According to BLYP, Mn incorporated on the Mg sublattice in MgZr6Al [P4/mmm, #123] (1 out of 4) (remark: doubtful: it includes the strain energy of another functional's geometry) has a substitutional energy of 0.5 eV. At the LDA level, Ga incorporated on the Al sublattice (6-fold site) in Ca3Mg2Al7 [C2/m, #12] (1 out of 21) (remark: doubtful: it includes the strain energy of another functional's geometry) shows a substitutional energy of -0.1 eV. According to LDA, C substituting for B (site 4 of 4) in W3CrB4 [P1] (1 in 16) (remark: doubtful: it includes the strain energy of another functional's geometry) has a substitutional energy of 2.1 eV. At the r2SCAN level, Pb incorporated on the Sn sublattice in BaLa2SnO6 [P21/c, #14] (1 out of 4) shows a substitutional energy of 2.7 eV. According to PET-MAD-S 1.6 (machine-learned potential), As incorporated on the P sublattice in Ba4GeP [P4/mmm, #123] (1 out of 4) has a substitutional energy of -0.2 eV. According to HSE06, Sb substituting for Zn (4-fold site) in Zn2HfO4 [Imma] (1 in 8) (remark: doubtful: it includes the strain energy of another functional's geometry) has a substitutional energy of 3.8 eV. According to r²SCAN+D3(BJ), F incorporated on the N sublattice in pyrite-type PdN2 [Pa-3, #205] (1 out of 32) (remark: doubtful) has a substitutional energy of -0.2 eV. According to LDA, Bi incorporated on the Te sublattice (next to 3 Ag and 1 Te) in Ag2Te2S [P-1, #2] (1 out of 12) (remark: doubtful: it includes the strain energy of another functional's geometry) has a substitutional energy of 0.2 eV.